First-principles data

Compound & Space group & Theory & Magnetic moment [μ_B/atom] \\
\hline
OsSe6 & P-3 & r²SCAN+rVV10 & 0.0 \\
Nb2CrC3 & I4/mmm & DFT (r2SCAN) & 0.4 \\